We ran HSE06 on Cs2K2Mg4SbAs3 (space group I4mm) (-0.75% biaxial strain in the (001) plane) (remark: without LO-TO splitting) and found that its top zone-centre optical mode is 316 cm-1.

When gold difluoride (space group Cmce, No. 64) (-1% [001] uniaxial strain) is calculated with LDA (VWN), the mean density of states in a window of roughly ±0.2 eV centred on E$_F$ is 0.487 states/eV per atom.